Simulation summary

## KAgCu2Cl4 in I222
r2SCAN+rVV10 results
density: 3.70 g/cm³
energy above competing phases: 33 meV/atom
cohesive energy: 3.23 eV/atom